Computed values

crystal & case & theory & remark & result \\
\hline
gas-phase chlorination of allyl(dicarbonyl)cyclopentadienylmolybdenum by BCl$_{3}$, giving dicarbonylchlorido(cyclopentadienyl)molybdenum and BCl$_{2}$CH$_{2}$CHCH$_{2}$ & - & transition-state theory with Eckart tunneling on PW6B95-D3(BJ)//ωB97X-D3(BJ) & not checked against measurements & log10 of the bimolecular rate constant in cm³/(molecule·s) at 100 °C (high-pressure limit) -23.6; log10 of the bimolecular rate constant in cm³/(molecule·s) at 200 °C (high-pressure limit) -21.9; log10 of the bimolecular rate constant in cm³/(molecule·s) at 300 °C (high-pressure limit) -20.8; log10 of the bimolecular rate constant in cm³/(molecule·s) at 400 °C (high-pressure limit) -19.9 \\
the gas-phase abstraction Rh(MeCp)(chd) + NH2 → Rh(cyclo[C(CH2)CHCHCHCH])(chd) + NH3 & chd: 1,3-cyclohexadiene & transition-state theory with Eckart tunneling on r²SCAN-D4//ωB97X-D3(BJ) & not checked against measurements & log10 of the bimolecular rate constant in cm³/(molecule·s) at 100 °C (high-pressure limit) -13.9; log10 of the bimolecular rate constant in cm³/(molecule·s) at 200 °C (high-pressure limit) -13.9; log10 of the bimolecular rate constant in cm³/(molecule·s) at 300 °C (high-pressure limit) -13.8; log10 of the bimolecular rate constant in cm³/(molecule·s) at 400 °C (high-pressure limit) -13.7 \\
gas-phase oxidative addition Ir(acac)(cod) + CH$_{3}$CH$_{2}$I -> Ir(C$_{2}$H$_{5}$)(acac)(cod)I (acac = acetylacetonate, cod = 1,5-cyclooctadiene) & acac: acetylacetonate, cod: 1,5-cyclooctadiene & transition-state theory with Eckart tunneling on PW6B95-D3(BJ)//ωB97X-D3(BJ) & the same calculation in ωB97M-V missed its lab check on rates; may be far slower at low pressure; backside and radical paths weren't searched & log10 of the bimolecular rate constant in cm³/(molecule·s) at 100 °C (high-pressure limit) -32.8; log10 of the bimolecular rate constant in cm³/(molecule·s) at 200 °C (high-pressure limit) -29.1; log10 of the bimolecular rate constant in cm³/(molecule·s) at 300 °C (high-pressure limit) -26.8; log10 of the bimolecular rate constant in cm³/(molecule·s) at 400 °C (high-pressure limit) -25.1 \\
protolytic elimination of CH$_{4}$ from SiH$_{3}$CH$_{3}$ + H$_{2}$ to form SiH$_{4}$ in the gas phase & - & transition-state theory with Eckart tunneling on PBE0-D3(BJ)//ωB97X-D3(BJ) & the same calculation in ωB97M-V missed its lab check on rates & log10 of the bimolecular rate constant in cm³/(molecule·s) at 100 °C (high-pressure limit) -50.8; log10 of the bimolecular rate constant in cm³/(molecule·s) at 200 °C (high-pressure limit) -42.9; log10 of the bimolecular rate constant in cm³/(molecule·s) at 300 °C (high-pressure limit) -37.6; log10 of the bimolecular rate constant in cm³/(molecule·s) at 400 °C (high-pressure limit) -33.7 \\
gas-phase ligand exchange Sc(acac)3 + BH3 → ScH(acac)2 + BH2OC(CH3)(CHC(CH3)(O)) & acac: acetylacetonate & transition-state theory with Eckart tunneling on ωB97M-V//ωB97X-D3(BJ) & not checked against measurements & log10 of the bimolecular rate constant in cm³/(molecule·s) at 100 °C (high-pressure limit) -27.9; log10 of the bimolecular rate constant in cm³/(molecule·s) at 200 °C (high-pressure limit) -25.0; log10 of the bimolecular rate constant in cm³/(molecule·s) at 300 °C (high-pressure limit) -23.1; log10 of the bimolecular rate constant in cm³/(molecule·s) at 400 °C (high-pressure limit) -21.7 \\
gas-phase ligand exchange Rh(acac)(cod) + SiH(CH3)3 → RhH(cod) + Si(CH3)3(OC(CH3)(CHC(CH3)(O))) & acac: acetylacetonate, cod: 1,5-cyclooctadiene & transition-state theory with Eckart tunneling on PBE0-D3(BJ)//ωB97X-D3(BJ) & not checked against measurements & log10 of the bimolecular rate constant in cm³/(molecule·s) at 100 °C (high-pressure limit) -28.5; log10 of the bimolecular rate constant in cm³/(molecule·s) at 200 °C (high-pressure limit) -25.8; log10 of the bimolecular rate constant in cm³/(molecule·s) at 300 °C (high-pressure limit) -24.1; log10 of the bimolecular rate constant in cm³/(molecule·s) at 400 °C (high-pressure limit) -22.8 \\
protolytic elimination of HF from PtF$_{6}$ + HBr to form PtBrF$_{5}$ in the gas phase & - & transition-state theory with Eckart tunneling on PW6B95-D3(BJ)//ωB97X-D3(BJ) & the same calculation in ωB97M-V missed its lab check on rates; in ωB97M-V at 300 °C it's limited by collisions, so only an upper bound; overstated, as the saddle lies below the reactants; strong spin-orbit coupling is left out & log10 of the bimolecular rate constant in cm³/(molecule·s) at 100 °C (high-pressure limit) -9.6; log10 of the bimolecular rate constant in cm³/(molecule·s) at 200 °C (high-pressure limit) -9.5; log10 of the bimolecular rate constant in cm³/(molecule·s) at 300 °C (high-pressure limit) -9.5; log10 of the bimolecular rate constant in cm³/(molecule·s) at 400 °C (high-pressure limit) -9.4 \\
protolytic elimination of CH$_{4}$ from Al(CH$_{3}$)$_{2}$Cl + CH$_{3}$SH to form Al(CH$_{3}$S)(CH$_{3}$)Cl in the gas phase & - & transition-state theory with Eckart tunneling on CCSD(T)//ωB97X-D3(BJ) & the same calculation in ωB97M-V missed its lab check on rates & log10 of the bimolecular rate constant in cm³/(molecule·s) at 100 °C (high-pressure limit) -18.2; log10 of the bimolecular rate constant in cm³/(molecule·s) at 200 °C (high-pressure limit) -17.5; log10 of the bimolecular rate constant in cm³/(molecule·s) at 300 °C (high-pressure limit) -17.0; log10 of the bimolecular rate constant in cm³/(molecule·s) at 400 °C (high-pressure limit) -16.5 \\
the gas-phase oxidative addition IrCl(CO)3 + CH3OH → IrH(CH3O)Cl(CO)3 & - & transition-state theory with Eckart tunneling on PW6B95-D3(BJ)//ωB97X-D3(BJ) & the same calculation in ωB97M-V missed its lab check on rates; may be far slower at low pressure & log10 of the bimolecular rate constant in cm³/(molecule·s) at 100 °C (high-pressure limit) -38.3; log10 of the bimolecular rate constant in cm³/(molecule·s) at 200 °C (high-pressure limit) -33.3; log10 of the bimolecular rate constant in cm³/(molecule·s) at 300 °C (high-pressure limit) -29.9; log10 of the bimolecular rate constant in cm³/(molecule·s) at 400 °C (high-pressure limit) -27.5 \\
gas-phase ligand exchange Rh(hfac)(CO)2 + SiH(CH3)3 → RhH(CO)2 + Si(CH3)3(OC(CF3)(CHC(CF3)(O))) & hfac: hexafluoroacetylacetonate & transition-state theory with Eckart tunneling on PBE0-D3(BJ)//ωB97X-D3(BJ) & not checked against measurements & log10 of the bimolecular rate constant in cm³/(molecule·s) at 100 °C (high-pressure limit) -29.0; log10 of the bimolecular rate constant in cm³/(molecule·s) at 200 °C (high-pressure limit) -26.2; log10 of the bimolecular rate constant in cm³/(molecule·s) at 300 °C (high-pressure limit) -24.3; log10 of the bimolecular rate constant in cm³/(molecule·s) at 400 °C (high-pressure limit) -22.9 \\
gas-phase protolysis SiCl(CH3)3 + CH3C(O)OH → Si(CH3)3(OC(CH3)(O)) + HCl & - & transition-state theory with Eckart tunneling on ωB97M-V//ωB97X-D3(BJ) & this method missed its lab check on rates & log10 of the bimolecular rate constant in cm³/(molecule·s) at 100 °C (high-pressure limit) -27.9; log10 of the bimolecular rate constant in cm³/(molecule·s) at 200 °C (high-pressure limit) -25.2; log10 of the bimolecular rate constant in cm³/(molecule·s) at 300 °C (high-pressure limit) -23.5; log10 of the bimolecular rate constant in cm³/(molecule·s) at 400 °C (high-pressure limit) -22.3 \\
protolytic elimination of HCl from RhCl(CO)$_{2}$ + CH$_{3}$CH$_{2}$OH to form Rh(CH$_{3}$CH$_{2}$O)(CO)$_{2}$ in the gas phase & - & transition-state theory with Eckart tunneling on ωB97M-V//ωB97X-D3(BJ) & this method missed its lab check on rates & log10 of the bimolecular rate constant in cm³/(molecule·s) at 100 °C (high-pressure limit) -20.1; log10 of the bimolecular rate constant in cm³/(molecule·s) at 200 °C (high-pressure limit) -19.1; log10 of the bimolecular rate constant in cm³/(molecule·s) at 300 °C (high-pressure limit) -18.4; log10 of the bimolecular rate constant in cm³/(molecule·s) at 400 °C (high-pressure limit) -17.9 \\
bimolecular gas-phase addition [Nb((CH$_{3}$)$_{3}$CN)(N(CH$_{3}$)$_{2}$)3] + Si$_{2}$H$_{6}$ → [Nb(SiH$_{3}$NC(CH$_{3}$)$_{3}$)(N(CH$_{3}$)$_{2}$)3(SiH$_{3}$)] & - & transition-state theory with Eckart tunneling on ωB97M-V//ωB97X-D3(BJ) & not checked against measurements; may be far slower at low pressure & log10 of the bimolecular rate constant in cm³/(molecule·s) at 100 °C (high-pressure limit) -28.7; log10 of the bimolecular rate constant in cm³/(molecule·s) at 200 °C (high-pressure limit) -26.0; log10 of the bimolecular rate constant in cm³/(molecule·s) at 300 °C (high-pressure limit) -24.3; log10 of the bimolecular rate constant in cm³/(molecule·s) at 400 °C (high-pressure limit) -23.0 \\
the gas-phase abstraction Ru(MeCp)2 + O → Ru(cyclo[C(CH2)CHCHCHCH])(MeCp) + OH & - & transition-state theory with Eckart tunneling on ωB97M-V//ωB97X-D3(BJ) & not checked against measurements; a lower saddle may exist & log10 of the bimolecular rate constant in cm³/(molecule·s) at 100 °C (high-pressure limit) -12.8; log10 of the bimolecular rate constant in cm³/(molecule·s) at 200 °C (high-pressure limit) -12.6; log10 of the bimolecular rate constant in cm³/(molecule·s) at 300 °C (high-pressure limit) -12.5; log10 of the bimolecular rate constant in cm³/(molecule·s) at 400 °C (high-pressure limit) -12.3 \\
gas-phase reaction HfCl4 + SiH3OSiOSiH3 → Hf(SiCl(OSiH3)2)Cl3 & second reactant: a molecular model of a twofold Si, which is a silylene; surface modeled: silica & transition-state theory with Eckart tunneling on ωB97M-V//ωB97X-D3(BJ) & not checked against measurements; overstated, as the saddle lies below the reactants & log10 of the bimolecular rate constant in cm³/(molecule·s) at 100 °C (high-pressure limit) -11.0; log10 of the bimolecular rate constant in cm³/(molecule·s) at 200 °C (high-pressure limit) -11.9 \\
protolytic elimination of C$_{2}$H$_{6}$ from Al(C$_{2}$H$_{5}$)I$_{2}$ + HI to form AlI$_{3}$ in the gas phase & - & transition-state theory with Eckart tunneling on r²SCAN-D4//ωB97X-D3(BJ) & the same calculation in ωB97M-V missed its lab check on rates & log10 of the bimolecular rate constant in cm³/(molecule·s) at 100 °C (high-pressure limit) -14.3; log10 of the bimolecular rate constant in cm³/(molecule·s) at 200 °C (high-pressure limit) -14.2; log10 of the bimolecular rate constant in cm³/(molecule·s) at 300 °C (high-pressure limit) -14.2; log10 of the bimolecular rate constant in cm³/(molecule·s) at 400 °C (high-pressure limit) -14.1 \\
gas-phase protolysis SiH(CH$_{3}$)$_{2}$(N(CH$_{3}$)$_{2}$) + H$_{2}$ → SiH$_{2}$(CH$_{3}$)(N(CH$_{3}$)$_{2}$) + CH$_{4}$ & - & transition-state theory with Eckart tunneling on PBE0-D3(BJ)//ωB97X-D3(BJ) & the same calculation in ωB97M-V missed its lab check on rates & log10 of the bimolecular rate constant in cm³/(molecule·s) at 100 °C (high-pressure limit) -47.2; log10 of the bimolecular rate constant in cm³/(molecule·s) at 200 °C (high-pressure limit) -40.1; log10 of the bimolecular rate constant in cm³/(molecule·s) at 300 °C (high-pressure limit) -35.4; log10 of the bimolecular rate constant in cm³/(molecule·s) at 400 °C (high-pressure limit) -32.0 \\